r2SCAN+rVV10 predicts that HfCp(NMe2)3 adsorbed on α-cristobalite SiO2(101) with 4.9 single silanols per nm² (coverage 0.61 per nm², intact) has a deformation energy of the surface of 0.41 eV, a deformation energy of the adsorbate of 0.17 eV, an interaction energy of the deformed adsorbate and surface of -1.72 eV and a nonlocal dispersion term of the adsorption energy of -0.51 eV.

transition-state theory on r2SCAN+rVV10 predicts that the reaction Si-O + H2 → Si-H + H-O of one molecule with one Si-O bond in organosilicate glass (SiCOH) with one methyl group to three Si (modelled as Si30C10O55H30) (at one 1.63 Å bond picked for a low transition state, with the attacked Si bonded to 4 O, and the leaving O to 2 Si at an angle of 126° to the bond) (remark: not checked against measurements; the glass is a bond-switching model; no tunnelling or back reaction) has a log10 of the prefactor in s⁻¹ (including the zero-point term, 900 °C) of 9.3.

harmonic transition-state theory on r2SCAN+rVV10//rev-vdW-DF2 gives the reaction AlH3Cl* → AlH2Cl* + H* on Al/Ni-terminated NiAl(110) (remark: the same calculation in rev-vdW-DF2 missed its lab check on barriers) a log10 of the forward rate constant in s⁻¹ (200 °C) of 12.8, a log10 of the forward rate constant in s⁻¹ (300 °C) of 12.9, a log10 of the forward rate constant in s⁻¹ (400 °C) of 12.9 and a log10 of the backward rate constant in s⁻¹ (300 °C, per site at unit coverages) of 11.5.

r2SCAN + spin-orbit coupling + Boltzmann transport with a constant mean free path gives Chevrel-phase Mo₃S₄ (r2SCAN structure) (remark: not checked against measurements) a transverse orbital magnetoresistance Δρ/ρ (averaged over three axes, with field times mean free path at 100 T nm) of 1.8 %, a transverse orbital magnetoresistance Δρ/ρ (averaged over three axes, with field times mean free path at 1000 T nm) of 54 %, a longitudinal orbital magnetoresistance Δρ/ρ (averaged over three axes, with field times mean free path at 100 T nm) of 0.86 % and a longitudinal orbital magnetoresistance Δρ/ρ (averaged over three axes, with field times mean free path at 1000 T nm) of 23 %.

r2SCAN+rVV10 gives the reaction In (adatom) + Ga (top layer) → In (top layer) + Ga (adatom) (an adatom's exchange into the top layer) on clean (110) surface of GaAs (1.35 nm² cell) a zero-point correction to the activation barrier of -0.02 eV and a zero-point correction to the reaction energy of 0.00 eV.

ωB97M-V/SMD//B3LYP-D4 predicts that the third transition state in the aqueous cleavage of the Si-N bond of Si(NH2)3-N(SiH3)2 (a cluster model of silicon nitride) by water (helped by H3PO4) (3 further explicit waters, etchant at 1 mol/L, associative path; at this point: H transfer) has a Si-N Wiberg bond order (bond to the leaving group) of 0.71, an intrinsic atomic orbital charge on the central Si of 1.74 e and an intrinsic atomic orbital charge on the leaving N of -1.33 e.

HSE06 hybrid DFT gives a Taᵢ center in ScAl₇N₈ [Cm, no. 8] (an ordered alloy) a distance from the Ta atom to its nearest neighbour, N (charge -2) of 2.12 Å.

r2SCAN meta-GGA predicts that an In atom (bonded to 5 O; 3.98 Å from the defect) at interstitial H (charge +1; as a hydroxyl; nearest metals Ga at 2.7 Å, In at 2.8 Å, In at 2.8 Å, In at 2.8 Å and Zn at 2.9 Å) in amorphous oxide with a metal composition of In:Ga:Zn = 3:1:2 (remark: not checked against measurements; a learned potential made the glass; includes a lasting rearrangement of the glass; without the cell's charged background, about 0.2 eV higher per unit of positive charge; with the core hole its sign may differ) has an initial-state In 1s binding-energy shift (relative to its element's mean in the defect-free film) of -0.20 eV and an initial-state In 1s binding-energy shift (relative to the same atom without the defect) of 0.08 eV.

HSE06 hybrid DFT gives an O vacancy holding two H in amorphous In-Ga-Zn oxide (In:Ga:Zn = 1:3:2) (remark: a learned potential made the glass; not checked against measurements) a standard deviation over sites of the lowest single-hop barrier (charge 0, H moves among the metals) of 0.33 eV, a standard deviation over sites of the lowest single-hop barrier (charge 0, from two H on metals to H2) of 0.17 eV and a standard deviation over sites of the lowest single-hop barrier (charge 0, from two H on metals to one H on metal and a hydroxyl) of 0.55 eV.

transition-state theory on r2SCAN+rVV10 gives the reaction [C6H15O3Si]* + RuCp2 → C5H5* + [C6H15O3Si]Ru(C5H5)* (RuCp2 = bis(cyclopentadienyl)ruthenium) at a full inhibitor layer of trimethoxy(propyl)silane (bound by Si(nPr)(OMe)3 → SiC6H15O3* + ½ H2; 1.9 per nm²) on clean (0001) facet of Ru (1.57 nm² cell, gas at 10 Pa) (remark: not checked against measurements; a structure isn't fully relaxed; from a constrained structure, not a true saddle; with estimated vibrations) a log10 of the prefactor of the reaction from the adsorbed state in s⁻¹ (250 °C) of 12.1 and a log10 of the rate constant of the reaction from the adsorbed state in s⁻¹ (250 °C) of -30.8.

ωB97M-V//ωB97X-D3(BJ) gives the F⁺ + Ba + 2e⁻ channel in the electron ionization of gas-phase BaF (remark: not checked against measurements) a thermochemical threshold energy at 0 K of 23.29 eV.

r2SCAN+rVV10 gives the reaction BH2* → BH* + H* (decomposition of an adsorbed fragment; the group's H moves to a surface Si atom that is three or more bonds from its site, and its B atom bonds to a surface Si atom that is two bonds from its site) at the two atoms of one dimer (Si-BH2 and Si-H) on otherwise adsorbate-free Si(001)-2×1 at +1.5% in-plane strain (2.44 nm² cell) (remark: not checked against measurements; a bare dimer is flat rather than buckled in some state; on this stretched face a flat dimer may be lower; other bonds change too; the surface rearranged as it relaxed) a reaction energy of -0.75 eV.

ωB97M-V//ωB97X-D3(BJ) predicts that the gas-phase reaction IrF(CO)₂⁻ → Ir(CO)₂ + F⁻ (remark: not checked against measurements) has a dissociation energy at 0 K of 2.97 eV.

ωB97M-V/SMD//B3LYP-D4 with no outer waters gives [Al(OH)(H₂O)₅]²⁺ in aqueous solution (octahedral, singlet) a Wiberg bond order from Al to hydroxide of 0.60, a lowest Wiberg bond order from Al to water of 0.34 and a highest Wiberg bond order from Al to water of 0.35.

DFT (PBEsol) predicts that an O_P center in zinc blende aluminum monophosphide [F4̄3m, no. 216] (charge -1, O relaxed off the site) has an on-site force constant of O (softest direction) of 3.5 eV/Å², an on-site force constant of O (intermediate direction) of 8.4 eV/Å² and an on-site force constant of O (stiffest direction) of 17.4 eV/Å².

r2SCAN meta-GGA predicts that a Ga atom (bonded to 5 O; 3.45 Å from the defect) at an O vacancy (charge 0; the missing O was bonded to 3 In and 1 Zn; nearest metals Zn at 1.7 Å, In at 1.8 Å, In at 2.6 Å, In at 3.1 Å and In at 3.3 Å) in non-crystalline InGaZnO₄ formed by cooling at 3 kelvin per picosecond (remark: not checked against measurements; a learned potential made the glass; with the core hole its sign may differ) has an initial-state Ga 1s binding-energy shift (relative to its element's mean in the defect-free film) of -0.06 eV and an initial-state Ga 1s binding-energy shift (relative to the same atom without the defect) of -0.07 eV.

rev-vdW-DF2//r2SCAN+rVV10 predicts that the ligand transfer F* + AlCl(CH3)2 → CH3* + AlFCl(CH3), which hands CH3 to a top In atom (originally bonded to 3 O and 3 F) on fluorinated bixbyite In2O3(111), with 3.4 F per nm² (1.78 nm² cell) (remark: not checked against measurements) has an adsorption energy before reaction (negative if bound) of -1.96 eV, a reaction energy (from the separated reactants to the separated products) of -0.04 eV, a reaction energy (from the separated reactants to the adsorbed products, before desorption) of -2.62 eV and a desorption energy of the gaseous product of 2.58 eV.

r2SCAN+rVV10 predicts that the reaction P=O + NH3 → P(NH2)-OH of one molecule with one P=O bond in Si₃₂P₄O₇₄ supercell representing PSG with Si/P = 8 (at one 1.46 Å bond picked as typical, with the attacked P bonded to O at 1.46, O at 1.55, O at 1.57 and O at 1.58 Å, and the double bond's O to 1 P) (remark: not checked against measurements; the glass is a bond-switching model; other bonds change too) has an energy of the molecule beside the bond before it reacts (relative to the free gas and the empty glass) of -0.15 eV.

RPBE on rescaled r2SCAN geometries gives a free-standing 0.52 nm thick (100) film of TaAs (tantalum monoarsenide) [I4₁md, no. 109] (3 atomic layers, 300 K, current along [010]) (remark: not checked against measurements) a ballistic conductance per width of 2.96 G₀/nm, a ballistic conductance per cross-sectional area of 0.440 ×10¹⁵ S/m², a ratio to the bulk's ballistic conductance per area of 10.9 and a ratio to the bulk's conductivity (at the same constant relaxation time) of 5.43.

transition-state theory on ωB97M-V//r2SCAN+rVV10 gives the reaction O-H* + Hf(NMe2)4 → O-Hf(NMe2)3* + HNMe2 (Hf(NMe2)4 = tetrakis(dimethylamido)hafnium) at a full inhibitor layer of pivalic acid (bound by tBuCOOH + OH* → C5H9O2* + H2O; 3.3 per nm²), less one molecule per cell, on amorphous HfO₂ film surface with an areal OH density of 6.7/nm² (1.19 nm² cell, gas at 10 Pa) (remark: not checked against measurements; one patch of a glass that a learned potential made; with estimated vibrations) a Arrhenius activation energy of the reaction from the adsorbed state (250 °C) of 0.91 eV, a log10 of the rate constant of the reaction from the adsorbed state in s⁻¹ (250 °C) of -0.9, a log10 of the reverse rate constant in s⁻¹ (250 °C) of 7.5 and a log10 of the reaction probability per collision (250 °C) of -9.7.

PBE0-D3(BJ)/SMD//B3LYP-D4 predicts that the process H₂O + GeH(GeH₃)₃ → H₂ + Ge(OH)(GeH₃)₃ in the aqueous phase (undissociated molecules at 1 mol/L in pure water, no explicit solvent) (remark: checked against only a few measurements) has a Gibbs energy of reaction at 25 °C of 14.6 kJ/mol.

r2SCAN-D4//ωB97X-D3(BJ) gives the gas-phase ion-pair formation e⁻ + InH(OiPr) → In(OiPr)⁺ + H⁻ + e⁻ (remark: not checked against measurements) a thermochemical threshold energy at 0 K of 8.46 eV.

HSE06 hybrid DFT predicts that nitrogen incorporated in place of oxygen in an amorphous oxide of In, Ga and Zn in the atomic ratio 5:1:3 (at an O site originally bonded to Ga at 1.92 Å, Zn at 2.14 Å, In at 2.26 Å, In at 2.28 Å) (remark: a learned potential made the glass; not checked against measurements, and a related check on crystals missed; the RPA puts such levels lower in energy; one site in one model) has a transition level below conduction band (+1/-1) of 0.62 eV.

optB88-vdW//rev-vdW-DF2 predicts that the reaction Rh(cod)Cp(g) + 35/2 H2(g) → Rh(s) + 13 CH4(g) (cod: 1,5-cyclooctadiene) (remark: this method missed its lab check, putting depositions too far uphill) has an electronic reaction energy of -13.93 eV, a reaction free energy with each gas at 1 bar (200 °C) of -9.23 eV, a reaction free energy with each gas at 1 bar (300 °C) of -8.78 eV and a reaction free energy with each gas at 1 bar (400 °C) of -8.27 eV.